First-principles data

According to rev-vdW-DF2, La6(NH2)2As5 (C2/m) has a formation energy from the elements of -1.1 eV/atom.

At the rev-vdW-DF2 level, tetragonal Ta$_6$NbPdSe (No. 129) shows a formation energy from the elements of -0.2 eV/atom.